half-Heusler TiPdSb was studied in DFT-r2SCAN, where its energy of formation equals -0.56 eV/atom. Within DFT-PBEsol, trigonal Cd12Si23C23 [#156] is found to have a density of 5.20 g/cm³ and a states at Fermi level of 0.07 per eV per atom. BaCdSe2 [P3m1] was studied in r²SCAN+rVV10, where its density-of-states mass of the electrons equals 0.20 mₑ, its electron mass in the lightest direction equals 0.18 mₑ, its electron mass in the heaviest direction equals 0.29 mₑ, its electrons' distance to the next band at their edge equals 2.73 eV, its density-of-states mass of the holes equals 5.43 mₑ and its hole mass in the lightest direction equals 1.62 mₑ. Within DFT-PBEsol, cubic Ti2RuIr [#225] is found to have a logarithmic mean energy of the phonons that couple of 13.2 meV, a London penetration depth without defects of 67 nm, a coherence length without defects of 11 nm, a spread of the superconducting gap over the Fermi surface of 30 % and a product of λ and the phonons' mean square energy of 372 meV². Within DFT-HSE06, orthorhombic TlInBr2 [#59] is found to have a calculated band gap of 2.18 eV. Within r²SCAN, from the Fermi surface, rhombohedral TaNb2InC2 [#160] is found to have a mean plasma frequency of 1.96 eV. Within DFT-r2SCAN, ThSi2-type YSi2 [#141] is found to have a width of the hyperbolic range of photon energy of 0.00 eV, a chroma C* of 7, a lightness L* of 84, a redness a* of -1, a yellowness b* of 7 and a least plasma energy over polarisations of 5.19 eV. 1T-SnSe2 was studied in phonons at Γ and the response to a field (r²SCAN+rVV10), where its static permittivity, as AMSET was given it equals 16.6 and its polar phonon's effective energy equals 27 meV.